{"formula": "tetragonal NiTiWO6", "sg": "P42nm", "xc": "r2SCAN+U", "computed band-gap energy [eV]": 2.4}